* decomposition of the HI adsorbate to H and I adatoms on ruthenium (0001): optB88-vdW//rev-vdW-DF2 (remark: the same calculation in rev-vdW-DF2 missed its lab check; the path may rise further; only an estimate, as no saddle converged) activation barrier from the adsorbed reactant 0.00 eV, energy of the transition state relative to the gas-phase reactant -0.76 eV